Formula	Space group	Functional	E_f [eV per atom]
CdI2-type nickel dioxide	-	r²SCAN+U+rVV10	-0.67
Ni6Hg2Cd2Zn3Al2	I4/mmm	r²SCAN	-0.26
Pr3IrTe4	Cc	r²SCAN+rVV10	-1.50
Co₅MnNb₂B₂	P4/mbm, tetragonal	r²SCAN	-0.35
Sc₆CsSe₈	P2/m, monoclinic	r²SCAN	-1.89
AgW₃V₅Ti	P4/nmm, tetragonal	PBEsol	-0.05
SnZrSe₃	R-3, rhombohedral	rev-vdW-DF2	-0.92
Ag₃Be₆O₉B	P-62m, hexagonal	HSE06	-2.01
PdSi9	P-3m1	r²SCAN	-0.05
NaHf2Ta4Bi2	Amm2	r²SCAN	-0.10
W₂P	P2₁/m, monoclinic	r²SCAN	-0.23
Na2Ge2O3	I213	PBE0	-1.45
barium thiosilicate	P2₁/m, monoclinic	r²SCAN+rVV10	-1.92
Ru₂MgS₃	I4/mmm, tetragonal	r²SCAN	-0.69
spinel magnesium indium sulfide	-	r²SCAN+rVV10	-1.06
Be₃Zn₄CdSe₈	Cmm2, orthorhombic	r²SCAN	-0.84